Computed values

gas-phase reaction Cu(OtBu) → Cu(OH) + Me2C=CH2; CCSD(T)//PBE0-D3(BJ) (remark: not checked against measurements); single-step enthalpy barrier at 298 K 231.3 kJ/mol
gas-phase reaction WCl5 + H2O → WCl4(OH) + HCl; r2SCAN-D4//PBE0-D3(BJ) (remark: not checked against measurements; spin-orbit coupling is treated only roughly; the barrier from the reactants' complex may be much higher); one-step barrier height in enthalpy at 298 K with respect to the free reactants 0.2 kJ/mol
gas-phase reaction Zn(NMe2)2 + H2O → Zn(NMe2)(OH) + HNMe2; CCSD(T)//PBE0-D3(BJ) (remark: not checked against measurements; the saddle lies below the separated products; the reactants first form a complex; the barrier from the reactants' complex may be much higher); one-step barrier height in enthalpy at 298 K with respect to the free reactants -29.6 kJ/mol
gas-phase reaction V(tBu)4 → VH(tBu)3 + Me2C=CH2; ωB97M-V//PBE0-D3(BJ) (remark: not checked against measurements); single-step enthalpy barrier at 298 K 133.1 kJ/mol; Gibbs activation energy of the one-step reaction at 298 K and 1 bar 137 kJ/mol; Gibbs activation energy of the one-step reaction at 500 K and 1 bar 141 kJ/mol; Gibbs activation energy of the one-step reaction at 700 K and 1 bar 146 kJ/mol
the gas-phase reaction SiH3(NSi2H6) → SiH(NSi2H6) + H2, NSi2H6: disilylamido; ωB97M(2)//PBE0-D3(BJ) (remark: the same calculation in ωB97M-V missed its lab check); single-step enthalpy barrier at 298 K 264.4 kJ/mol
gas-phase reaction SiH3(CH2tBu) → SiH2 + neopentane; ωB97M(2)//PBE0-D3(BJ) (remark: the same calculation in ωB97M-V missed its lab check); single-step enthalpy barrier at 298 K 292.5 kJ/mol
the gas-phase reaction In(OtBu)3 + NH3 → In(NH2)(OtBu)2 + tBuOH; PBE0-D3(BJ) (remark: not checked against measurements; the saddle lies below the separated products; the reactants first form a complex; the barrier from the reactants' complex may be much higher); one-step barrier height in enthalpy at 298 K with respect to the free reactants -43.9 kJ/mol; activation entropy ΔS‡ at 298 K and 1 bar, elementary step, referenced to the isolated reactants -150 J/(mol K)
gas-phase reaction ZnCl2 + H2O → ZnCl(OH) + HCl; ωB97M(2)//ωB97M-V (remark: not checked against measurements; the saddle lies below the separated products; the barrier from the reactants' complex may be much higher); one-step barrier height in enthalpy at 298 K with respect to the free reactants 54.8 kJ/mol
gas-phase reaction Zr(NMe2)4 + H2O → Zr(NMe2)3(OH) + HNMe2; ωB97M(2)//PBE0-D3(BJ) (remark: not checked against measurements; the reactants first form a complex; the barrier from the reactants' complex may be much higher); one-step barrier height in enthalpy at 298 K with respect to the free reactants -28.1 kJ/mol
the gas-phase reaction AsH2(NCO) → AsH + HNCO; PBE0-D3(BJ) (remark: not checked against measurements; the products need a change of spin); single-step enthalpy barrier at 298 K 205.0 kJ/mol; single-step entropy of the transition state relative to the reactants at 298 K and 1 bar 1 J/(mol K)
gas-phase oxidative addition Ir(MeCp) + H2O → IrH(MeCp)(OH); r2SCAN-D4//ωB97X-D3(BJ) (remark: the same calculation in ωB97M-V missed its lab check on activation energies; strong spin-orbit coupling is left out); TS enthalpy relative to isolated reactants (triplet surface, T = 298 K) -59.4 kJ/mol
protonolysis reaction Zn(CH₃)₂(g) + HCOOH(g) → Zn(HCOO)(CH₃)(g) + CH₄(g); PBE0-D3(BJ)//ωB97X-D3(BJ) (remark: the same calculation in ωB97M-V missed its lab check on activation energies); activation enthalpy at 298 K relative to the separated reactants on the singlet surface -5.4 kJ/mol
the gas-phase reaction MoO2Cl2 + H2O → MoO2Cl(OH) + HCl; CCSD(T)//PBE0-D3(BJ) (remark: not checked against measurements; the barrier from the reactants' complex may be much higher); one-step barrier height in enthalpy at 298 K with respect to the free reactants 50.1 kJ/mol
vapor-phase conversion of TiBr₄ and Si₂H₆ into TiHBr₃ and SiH₃SiH₂Br by exchange of ligands; PBE0-D3(BJ)//ωB97X-D3(BJ) (remark: not checked against measurements); activation enthalpy at 298 K relative to the separated reactants on the singlet surface 100.8 kJ/mol
gas-phase reaction As(OtBu)3 + NH3 → As(NH2)(OtBu)2 + tBuOH; ωB97M-V//PBE0-D3(BJ) (remark: not checked against measurements; the barrier from the reactants' complex may be much higher); one-step barrier height in enthalpy at 298 K with respect to the free reactants 152.8 kJ/mol; ΔG‡ (298 K, 1 bar), one step, relative to separated reactants 202 kJ/mol; ΔG‡ (500 K, 1 bar), one step, relative to separated reactants 234 kJ/mol; ΔG‡ (700 K, 1 bar), one step, relative to separated reactants 266 kJ/mol
gas-phase reaction SiH2Cl2 + HF → SiH2FCl + HCl; r2SCAN-D4//PBE0-D3(BJ) (remark: not checked against measurements; the barrier from the reactants' complex may be much higher); one-step barrier height in enthalpy at 298 K with respect to the free reactants 88.4 kJ/mol